Calculated properties

r2SCAN meta-GGA predicts that cubic InZnAuLa [F-43m] has a 400–700 nm absorption cross section per volume of a sphere in water in the small-particle limit of 24 μm²/μm³ and a 700–1350 nm absorption cross section per volume of a sphere in water in the small-particle limit of 3.3 μm²/μm³.
r2SCAN+rVV10 gives La3NbSb5 [P63/mcm] a lightness in the CIE L*a*b* color space of 75, a colour parameter a* of 2, a b* value of 3 and a CIELAB chroma of 4.